First-principles data

- GaN in the P63mc structure containing 6.1×10²⁰ arsenic impurities per cubic centimeter on 1.39% of the nitrogen lattice positions, periodic array of neutral dopants, at the undoped r2SCAN lattice, site symmetry 3m: r2SCAN (remark: not checked against measurements) average As nearest-neighbor distance 2.252 angstrom, d_min(As–NN) 2.249 angstrom, longest As nearest-neighbor bond length 2.260 angstrom, displacement of the As atom from its ideal lattice site 0.03 angstrom, average distance from the original host atom to its nearest neighbors before substitution 1.948 angstrom